Calculated properties

MGGAC gives the (100) surface plane of NaRbSe (P4/nmm, No. 129) (7.2-Å-thick slab) an EA of 1.44 eV.
HSE06+D3(BJ) gives arsenic at the sulfur position (site 6 of 6) in Sn₄TaS₆Se₄ (P3m1, No. 156) (substitution level 1/18) a DOS within ~0.4 eV of EF of 0.215 states/eV per atom.
r2SCAN-L predicts that PtFe₃Zr₈ (C222, No. 21) has a DOS within ~0.4 eV of EF of 1.108 states/eV per atom.
HSE06 hybrid DFT gives the (010) surface of ZnGePAs (Cc) (11.8 Å film) a calculated Eg^dir of 1.738 eV.
DFT (PBEsol) predicts that a neutral lanthanum-site vacancy (12-fold site) in Ga₂Ni₃La₂ (P2₁/m, No. 11) (28-atom simulation cell) has a DOS within ~0.4 eV of EF of 0.654 states/eV per atom.
N12 gives Cu₂FeMnTe₄ (P4̄2m, No. 111) (remark: not the ground state) a DOS within ~0.4 eV of EF of 0.757 states/eV per atom, a spin polarization ratio near the Fermi energy of -2.64 %, a largest atomic spin magnetic moment of 2.813 μB, a MAE (positive for easy axis) of 0.453 meV per atom, a Ku of 3.201 MJ/m³ and an orbital magnetic moment of the most magnetic element of 0.081 μB.
HISS gives a neutral cobalt-site vacancy in CoInF₆ (R3̄, No. 148) (32-atom simulation cell) a total spin moment per cell of 15 μB and a largest atomic spin magnetic moment of 3.403 μB.
HSE06+D3(BJ) gives a neutral H interstitial in W2S3Se (Imm2) (24-atom cell, from the pure elements) (remark: doubtful: it includes the strain energy of another functional's geometry) a formation enthalpy of 1.52 eV.
r2SCAN meta-GGA gives SnNbLi₄F₁₂ (C2/m, No. 12) a mean atomic volume of 10.6 A^3/atom.
WC predicts that Al substituting for Sn in NiCuSn4 (P4/mmm) (1 in 16) has a DOS within ~0.4 eV of EF of 0.393 states/eV per atom.
r2SCAN meta-GGA predicts that NiCoCaSi₂ (I4̄m2, No. 119) has a DOS within ~0.4 eV of EF of 0.612 states/eV per atom.
MACE-MPA-0 (machine-learned potential) gives a neutral titanium-on-aluminum antisite defect (next to 10 Al and 2 Ti) in Al₇Ti (Fm3̄m, No. 225) (32-site supercell, μ_Ti at the Ti-rich limit) a formation enthalpy of -0.78 eV.
r2SCAN meta-GGA gives Zn₂NiRh (Fm3̄m, No. 225) an a-axis length of 5.854 Å, a mass per unit volume of 9.678 g/cc, an average nearest-neighbour interatomic distance of 2.535 Å and a shortest interatomic contact of 2.535 Å.
r2SCAN meta-GGA predicts that Sc₄GeC₂Bi (P6̄m2, No. 187) has an a-axis length of 3.403 Å and a unit cell dimension c of 14.22 Å.
r2SCAN meta-GGA predicts that Mn substituting for Ge (site 5 of 7) in Ge7C5 (Cm) (1 in 21) (remark: doubtful) has a substitution energy of 0.14 eV.
DFT (PBEsol) predicts that the (101) surface of Co5GaAl4 (P4/mmm) (11.1 Å film) has a magnetization M of 0.16 μB per atom.
r2SCAN+SOC gives a neutral lanthanum-on-silver antisite defect in Zn₂Ag₃La (P6/mmm, No. 191) (36-atom simulation cell) a DOS within ~0.4 eV of EF of 0.504 states/eV per atom.
r2SCAN meta-GGA gives the (010) surface of Cs2NH5 (Cm) (10.9 Å film) a calculated Eg^dir of 2.845 eV.
BEEF-vdW gives a neutral iridium-site vacancy (site 2 of 4) in Ir₉FeV₂ (P4/mmm, No. 123) (48-atom simulation cell) (remark: not the ground state; doubtful) a total spin moment per cell of 13.92 μB.
r2SCAN+SOC predicts that Zr6CN2 (P-31m) has a calculated E_gap of 0.00 eV.
DFT (PBEsol) gives a neutral zinc-site vacancy in ZnAgHf (I4mm, No. 107) (27-atom simulation cell) a mean outward relaxation of the nearest neighbours around the defect of -0.006 Å and a maximum host-atom displacement Δr_max of 0.219 Å.
v2-sregTM gives Sr₄AsPClBr (P2/m, No. 10) a calculated E_gap of 1.46 eV.
r2SCAN+D3(BJ) predicts that a 2D sheet of SnTi₂Hf₂S₁₀ (C2/m, No. 12) (1 ML) has a hole effective mass mh* harmonically averaged over directions of 0.327 m_e.
DFT (PBEsol) predicts that Au substituting for Ir in ZrIr2Cu (P4/mmm) (12.5% Au) has a DOS within ~0.4 eV of EF of 0.484 states/eV per atom.
PET-OMat-S (machine-learned potential) gives CaY2Au2CuIn3 (Amm2) an E_form of -0.65 eV/atom.
HSE06 hybrid DFT predicts that CdCs₂AsH (P2₁/m, No. 11) has an E_form of -0.35 eV/atom.
HSE06 hybrid DFT predicts that a (001) surface slab of Y₅GeTe₄ (thickness ≈ 9 Å, Sc substituted for the outermost Y) has a DOS within ~0.2 eV of EF of 0.386 states/eV per atom.
r2SCAN meta-GGA gives indium at the nickel position in NiCdRb₂F₆ (Fm3̄m, No. 225) (substitution level 1/4) (remark: not the ground state) an a-axis length of 8.583 Å, an average nearest-neighbor distance at the 6-coordinate dopant site of 2.087 Å and a ΔV/V (per-atom volumes) of 4.333 %.
r2SCAN meta-GGA gives GaCu₂RuSc₄ (R3̄m, No. 166) a mean atomic volume of 17.2 A^3/atom.
BEEF-vdW predicts that RuCo3 (P-6m2) has a DOS within ~0.4 eV of EF of 1.172 states/eV per atom, a spin polarization ratio near the Fermi energy of -22.96 % and a largest atomic spin magnetic moment of 1.687 μB.
HSE06 hybrid DFT gives ordered Rb₀.₂K₀.₈F (C2/m, No. 12) a calculated E_gap of 7.97 eV.
v2-sregTM predicts that the (110) surface plane of PtRh₂ (I4/mmm, No. 139) (9.5-Å-thick slab) has a workfunction of 5.33 eV.